First-principles data

| Crystal | Case | Theory | Remark | Result |
|---|---|---|---|---|
| amorphous In-Ga-Zn oxide (In:Ga:Zn = 3:2:1) | In atom (bonded to 6 O at 2.10 to 2.34 Å), defect-free, quenched sample 5 | r2SCAN meta-GGA | such values missed their lab check, which had only other elements; a learned potential made the glass | quadrupole coupling C_Q of ¹¹⁵In 207 MHz; field-gradient asymmetry η 0.49 |
| amorphous 3:1:1 indium-gallium-zinc oxide | In atom (bonded to 5 O; 2.75 Å from the defect) at an O vacancy (charge +2; the missing O was bonded to 3 In and 1 Zn; nearest metals In at 2.2 Å, In at 2.4 Å, Zn at 2.7 Å, In at 2.7 Å and Zn at 2.9 Å) | r2SCAN meta-GGA | such values missed their lab check, which had only other elements; a learned potential made the glass | quadrupole coupling C_Q of ¹¹⁵In -274 MHz; field-gradient asymmetry η 0.50 |
| amorphous 10:1:1 indium-gallium-zinc oxide | In atom (bonded to 6 O at 2.11 to 2.25 Å) (the higher in coupling of 2 such), pristine, quenched model 5 | HSE06 on r2SCAN geometries | such values missed their lab check, which had only other elements; a learned potential made the glass | quadrupole coupling C_Q of ¹¹⁵In 161 MHz |
| amorphous 2:1:2 indium-gallium-zinc oxide | In atom (bonded to 6 O; to 5 O without the defect; 2.72 Å from the defect) at an O vacancy (charge 0; the missing O was bonded to 2 In and 1 Zn; nearest metals In at 1.9 Å, Zn at 2.3 Å, Zn at 2.6 Å, In at 2.7 Å and Zn at 3.2 Å) | HSE06 on r2SCAN geometries | such values missed their lab check, which had only other elements; a learned potential made the glass; it may ionize in a larger cell | quadrupole coupling C_Q of ¹¹⁵In 315 MHz |
| non-crystalline In2O3 | In atom (bonded to 5 O at 2.09 to 2.23 Å) (the higher in coupling of 2 such), pristine, quenched model 7 | r2SCAN meta-GGA | such values missed their lab check, which had only other elements; a learned potential made the glass | quadrupole coupling C_Q of ¹¹⁵In 254 MHz; field-gradient asymmetry η 0.33 |
| amorphous 2:3:1 indium-gallium-zinc oxide | In atom (bonded to 6 O; to 5 O without the defect; 3.92 Å from the defect) at an O vacancy holding one H (charge -1; as H on metal; the missing O was bonded to 1 In, 2 Ga and 1 Zn; nearest metals Ga at 1.6 Å, Ga at 1.8 Å, Zn at 2.5 Å, In at 2.8 Å and Ga at 3.3 Å) | r2SCAN meta-GGA | such values missed their lab check, which had only other elements; a learned potential made the glass; metals trap two of the electrons, and in HSE06 such forms are almost never as stable as charge +1 | quadrupole coupling C_Q of ¹¹⁵In -199 MHz; field-gradient asymmetry η 0.63 |
| amorphous In-Ga-Zn oxide (In:Ga:Zn = 4:1:1) | In atom (with a share of the trapped electrons; neighbours O at 2.13, 2.21, 2.28 and 2.31 Å; nearest metal Ga at 2.60 Å; 1.92 Å from the defect) at an O vacancy with one H 3.2 Å away (charge -1; as H on metal; the missing O was bonded to 2 In, 1 Ga and 1 Zn; the metals nearest to the vacant site are Ga at 1.5 Å, In at 1.9 Å, In at 2.1 Å, Ga at 3.7 Å and In at 3.8 Å) | HSE06 on r2SCAN geometries | such values missed their lab check, which had only other elements; a learned potential made the glass; it may ionize in a larger cell; metals trap two of the electrons, and in HSE06 such forms are almost never as stable as charge +1; includes a lasting rearrangement of the glass; the sign means little, as η is near 1 | quadrupole coupling C_Q of ¹¹⁵In -276 MHz; field-gradient asymmetry η 0.99 |
| amorphous 5:1:6 indium-gallium-zinc oxide | In atom (bonded to 5 O; to 4 O without the defect; 2.82 Å from the defect) at interstitial H (charge -1; as a hydroxyl; nearest metals Zn at 2.5 Å, Zn at 2.6 Å, Ga at 2.7 Å, In at 2.7 Å and In at 2.8 Å) | HSE06 on r2SCAN geometries | such values missed their lab check, which had only other elements; a learned potential made the glass; it may ionize in a larger cell; metals trap two of the electrons, and in HSE06 such forms are almost never as stable as charge +1; includes a lasting rearrangement of the glass | quadrupole coupling C_Q of ¹¹⁵In 142 MHz |
| amorphous indium zinc oxide with an atomic In:Zn ratio of 1:3 | In atom (bonded to 6 O at 2.09 to 2.27 Å), pristine, quenched model 5 | r2SCAN meta-GGA | such values missed their lab check, which had only other elements; a learned potential made the glass; the sign means little, as η is near 1 | quadrupole coupling C_Q of ¹¹⁵In 161 MHz; field-gradient asymmetry η 0.91 |
| amorphous indium zinc oxide with an atomic In:Zn ratio of 5:1 | In atom (bonded to 4 O and 1 H; to 5 O without the defect; 2.27 Å from the defect) at an O vacancy holding one H (charge +1; as H on metal; the missing O was bonded to 2 In and 2 Zn; nearest metals Zn at 1.9 Å, In at 2.2 Å, In at 2.3 Å, Zn at 2.7 Å and In at 3.8 Å) | LAK on r2SCAN geometries | such values missed their lab check, which had only other elements; a learned potential made the glass | quadrupole coupling C_Q of ¹¹⁵In 147 MHz |
| amorphous In-Zn oxide (In:Zn = 1:2) | In atom (bonded to 6 O; 3.75 Å from the defect) at an O vacancy holding one H (charge +1; as H on metal; the missing O was bonded to 1 In and 3 Zn; nearest metals Zn at 1.7 Å, Zn at 2.0 Å, Zn at 2.3 Å, In at 2.8 Å and In at 3.1 Å) | HSE06 on r2SCAN geometries | such values missed their lab check, which had only other elements; a learned potential made the glass; includes a lasting rearrangement of the glass | quadrupole coupling C_Q of ¹¹⁵In -135 MHz |
| amorphous In-Zn oxide (In:Zn = 2:1) | In atom (bonded to 6 O; 3.68 Å from the defect) at an O vacancy with one H 3.8 Å away (charge -1; as H on metal; the missing O was bonded to 3 In and 1 Zn; the metals nearest to the vacant site are Zn at 1.8 Å, In at 1.8 Å, In at 2.2 Å, Zn at 2.9 Å and In at 3.2 Å) | HSE06 on r2SCAN geometries | such values missed their lab check, which had only other elements; a learned potential made the glass; it may ionize in a larger cell; metals trap two of the electrons, and in HSE06 such forms are almost never as stable as charge +1 | quadrupole coupling C_Q of ¹¹⁵In 224 MHz |
| amorphous 1:2:1 indium-gallium-zinc oxide | In atom (neighbours O at 2.06, 2.08, 2.10 and 2.10 Å; nearest metal Ga at 3.19 Å; 3.4 Å from the defect) at interstitial H (charge +1; as a hydroxyl; nearest metals Ga at 2.4 Å, Zn at 2.6 Å, Ga at 2.7 Å, Ga at 3.3 Å and In at 3.4 Å) | LAK on r2SCAN geometries | such values missed their lab check, which had only other elements; a learned potential made the glass | quadrupole coupling C_Q of ¹¹⁵In 183 MHz; field-gradient asymmetry η 0.83 |
| amorphous In-Ga oxide (In:Ga = 2:1) | In atom (bonded to 7 O at 2.13 to 2.65 Å), defect-free, quenched sample 4 | HSE06 on r2SCAN geometries | such values missed their lab check, which had only other elements; a learned potential made the glass | quadrupole coupling C_Q of ¹¹⁵In -148 MHz |
| amorphous indium gallium oxide with an atomic In:Ga ratio of 1:2 | In atom (bonded to 6 O at 2.05 to 2.40 Å), pristine, quenched model 8 | HSE06 on r2SCAN geometries | such values missed their lab check, which had only other elements; a learned potential made the glass | quadrupole coupling C_Q of ¹¹⁵In -311 MHz |
| amorphous 1:4:1 indium-gallium-zinc oxide | In atom (bonded to 6 O; 3.80 Å from the defect) at an O vacancy holding one H (charge +1; as H on metal; the missing O was bonded to 1 In, 2 Ga and 1 Zn; nearest metals Ga at 1.8 Å, In at 2.3 Å, Ga at 2.8 Å, Zn at 2.9 Å and Zn at 3.2 Å) | HSE06 on r2SCAN geometries | such values missed their lab check, which had only other elements; a learned potential made the glass | quadrupole coupling C_Q of ¹¹⁵In 205 MHz |
| amorphous 3:1:2 indium-gallium-zinc oxide | In atom (bonded to 5 O; to 6 O without the defect; 2.10 Å from the defect) at an O vacancy with one H 3.3 Å away (charge -1; as H on metal; the missing O was bonded to 3 In and 1 Zn; the metals nearest to the vacant site are In at 1.7 Å, In at 2.1 Å, In at 2.5 Å, In at 2.7 Å and Zn at 3.7 Å) | r2SCAN meta-GGA | such values missed their lab check, which had only other elements; a learned potential made the glass; it may ionize in a larger cell; metals trap two of the electrons, and in HSE06 such forms are almost never as stable as charge +1; the sign means little, as η is near 1 | quadrupole coupling C_Q of ¹¹⁵In 205 MHz; field-gradient asymmetry η 0.90 |
| non-crystalline InGaZnO4 | In atom (bonded to 5 O; to 6 O without the defect; 3.79 Å from the defect) at an O vacancy with one H 2.3 Å away (charge -1; as H on metal; the missing O was bonded to 3 In and 1 Ga; the metals nearest to the vacant site are In at 1.9 Å, In at 1.9 Å, Ga at 2.1 Å, In at 2.6 Å and Ga at 3.6 Å) | LAK on r2SCAN geometries | such values missed their lab check, which had only other elements; a learned potential made the glass; it may ionize in a larger cell; metals trap two of the electrons, and in HSE06 such forms are almost never as stable as charge +1 | quadrupole coupling C_Q of ¹¹⁵In 134 MHz |
| amorphous In-Ga oxide (In:Ga = 1:1) | In atom (neighbours O at 2.01, 2.12, 2.13, 2.23 and 2.27 Å; nearest metal Ga at 3.37 Å; 2.29 Å from the defect) at an O vacancy (charge +2; the missing O was bonded to 3 In and 1 Ga; nearest metals In at 2.1 Å, Ga at 2.2 Å, In at 2.3 Å, In at 2.6 Å and Ga at 3.4 Å) | HSE06 on r2SCAN geometries | such values missed their lab check, which had only other elements; a learned potential made the glass; the sign means little, as η is near 1 | quadrupole coupling C_Q of ¹¹⁵In -294 MHz; field-gradient asymmetry η 0.94 |
| amorphous 2:2:1 indium-gallium-zinc oxide | In atom (bonded to 5 O; 2.98 Å from the defect) at interstitial H (charge +1; as a hydroxyl; nearest metals In at 2.7 Å, Zn at 2.9 Å, In at 3.0 Å, Zn at 3.0 Å and In at 3.0 Å) | r2SCAN meta-GGA | such values missed their lab check, which had only other elements; a learned potential made the glass; includes a lasting rearrangement of the glass | quadrupole coupling C_Q of ¹¹⁵In 387 MHz; field-gradient asymmetry η 0.29 |
| amorphous indium gallium oxide with an atomic In:Ga ratio of 1:5 | In atom (bonded to 5 O; 3.48 Å from the defect) at an O vacancy (charge +2; the missing O was bonded to 3 Ga; nearest metals Ga at 2.2 Å, Ga at 2.6 Å, Ga at 2.9 Å, Ga at 3.1 Å and Ga at 3.1 Å) | HSE06 on r2SCAN geometries | such values missed their lab check, which had only other elements; a learned potential made the glass | quadrupole coupling C_Q of ¹¹⁵In 113 MHz |
| amorphous indium gallium oxide with an atomic In:Ga ratio of 3:1 | In atom (bonded to 6 O at 2.07 to 2.37 Å), pristine, quenched model 7 | HSE06 on r2SCAN geometries | such values missed their lab check, which had only other elements; a learned potential made the glass | quadrupole coupling C_Q of ¹¹⁵In -207 MHz |
| amorphous 2:1:3 indium-gallium-zinc oxide | In atom (bonded to 5 O; 2.94 Å from the defect) at interstitial H (charge -1; as H on metal; nearest metals In at 1.9 Å, In at 2.5 Å, In at 2.5 Å, Zn at 2.5 Å and Ga at 2.7 Å) | HSE06 on r2SCAN geometries | such values missed their lab check, which had only other elements; a learned potential made the glass; usually not the lowest form at this charge | quadrupole coupling C_Q of ¹¹⁵In 420 MHz |
| amorphous indium zinc oxide with an atomic In:Zn ratio of 1:1 | In atom (bonded to 5 O; to 4 O without the defect; 2.66 Å from the defect) at interstitial H (charge +1; as a hydroxyl; nearest metals Zn at 2.2 Å, In at 2.6 Å, In at 2.7 Å, In at 2.7 Å and In at 2.9 Å) | HSE06 on r2SCAN geometries | such values missed their lab check, which had only other elements; a learned potential made the glass | quadrupole coupling C_Q of ¹¹⁵In -360 MHz |